First-principles data

Sr3Ag2In3 (Cmcm) by r²SCAN -> average Sr Bader charge 1.33 e, average Ag Bader charge -0.90 e, average In Bader charge -0.73 e
Co3La2SrO9 (P1, No. 1) by r2SCAN+U -> average Sr Bader charge 1.63 e, average La Bader charge 2.17 e, average Co Bader charge 1.67 e, average O Bader charge -1.22 e